SnSi$_{2}$Ge$_{3}$C$_{2}$ (Pmm2, no. 25) / HSE06 (remark: doubtful: it includes the strain energy of another functional's geometry) / alloy formation enthalpy from the Pmm2 parent compounds SnSi$_{5}$C$_{2}$ and SnGe$_{5}$C$_{2}$ 9.790 meV atom⁻¹
SnSi$_{3}$Ge$_{2}$C$_{2}$ (Pm, no. 6) / r²SCAN (remark: doubtful: the cell and its end members may not have kept one structure) / alloy formation enthalpy from the Pmm2 parent compounds SnSi$_{5}$C$_{2}$ and SnGe$_{5}$C$_{2}$ 34.29 meV atom⁻¹